First-principles data

Q: What does r2SCAN+rVV10 give for a free-standing (011) film of 8 cation layers cut from polar orthorhombic (Pca21) Hf0.5Zr0.5O2 (polar axis c, Hf and Zr in alternate planes, at +1.5% biaxial strain, bare) (remark: not checked against measurements; includes the effect of the field from its faces' net charge; it may have no barrier to the lower form; only metastable)?
A: The surface excess energy per unit area, averaged over both sides and referenced to the equally strained crystal is 2.117 J/m^2, the E − E_bulk(monoclinic P21/c, unstrained) is 693.6 meV per cation and the ΔE above the lowest-energy configuration found for the same film is 128 meV per cation.